* Ba2Ag3ZnAl4 in P-4m2, neutral Zn-on-Al antisite (site 2 of 3), 40-atom cell: r2SCAN+SOC average DOS within approximately ±0.4 eV of the Fermi level 0.582 states/eV per atom